| formula | symmetry | method | bulk modulus [GPa] |
|---|---|---|---|
| hexagonal Y2Ni2GeSi | P-6m2, #187 | r2SCAN | 106 |